{"compound": "Fe2Sr3O5", "space_group": "Cmmm", "method": "GGA-PBEsol", "formation energy per atom [eV per atom]": -2.12}
{"compound": "Al2ZnW", "space_group": "Pmm2", "method": "HSE", "remark": "doubtful: it includes the strain energy of another functional's geometry", "formation energy per atom [eV per atom]": -0.01}
{"compound": "HgZnAs2P2", "space_group": "C2", "system": "C2 order with 83% unlike pairs", "method": "SCAN+rVV10", "remark": "doubtful: it includes the strain energy of another functional's geometry", "formation energy per atom [eV per atom]": 0.00}
{"compound": "AgCo3Al", "space_group": "R3m", "method": "MACE-MPA-0 (machine-learned potential)", "formation energy per atom [eV per atom]": 0.10}
{"compound": "Au4Ti", "space_group": "I4/m", "method": "MS1", "remark": "doubtful: it includes the strain energy of another functional's geometry", "formation energy per atom [eV per atom]": -0.40}
{"compound": "ZnLaCa", "space_group": "I4mm", "method": "GGA-PBEsol", "formation energy per atom [eV per atom]": -0.15}
{"compound": "Ti6MoNb", "space_group": "P4/mmm", "method": "MACE-MPA-0 (machine-learned potential)", "formation energy per atom [eV per atom]": 0.06}
{"compound": "TiWSiC3", "space_group": "P3m1", "method": "WC", "remark": "doubtful: it includes the strain energy of another functional's geometry", "formation energy per atom [eV per atom]": 0.11}
{"compound": "Al10Cu2Rh3Pt", "space_group": "Amm2", "method": "PET-MAD-S 1.6 (machine-learned potential)", "formation energy per atom [eV per atom]": -0.63}
{"compound": "AlNiNbTa", "space_group": "F-43m", "method": "rMS-RPBEl", "formation energy per atom [eV per atom]": 0.04}
{"compound": "AuTi4AsC2", "space_group": "P-6m2", "method": "r²SCAN", "formation energy per atom [eV per atom]": -0.90}
{"compound": "AlCrTi4N2", "space_group": "P-6m2", "method": "GGA-PBEsol", "formation energy per atom [eV per atom]": -1.07}